First-principles data

We ran DFT-PBEsol on NbTiN [P4/nmm] (on the lattice of NbCrN) and found that its elastic stiffness c44 is 115.4 GPa, its Poisson's ratio (Hill) is 0.315, its v_L (polycrystal) is 7.604 km/s, its transverse wave speed c_T in a polycrystalline solid is 3.954 km/s and its Debye temperature from elastic constants is 594.2 K.